Calculations on Br/Mo(110) with 1.2 Br atoms nm⁻² adsorbed on the originally clean surface (lateral cell area of 0.84 nm²) with r2SCAN+rVV10 (remark: from a provisional projection) yield an average ICOHP of the Br-Mo bonds for added Br coordinated to 3 Mo of -1.92 eV and a mean Br-Mo bond order (ICOBI) for added Br bonded to 3 Mo of 0.31.